Calculated properties

GGA-PBEsol gives rhombohedral InN4Sc3 (R-3m, #166) (-2% (0001) biaxial strain) a harmonic mean of the directional hole effective masses of 0.387 m₀, a strain energy E_s of 14.45 meV/atom and an average of the two in-plane principal stresses (tension taken as positive) of -10.10 GPa.
PBE+D3 predicts that SnSiO4 (Pmn21) (+1% biaxial strain in the (001) plane) has a harmonic mean of the directional hole effective masses of 1.770 m₀.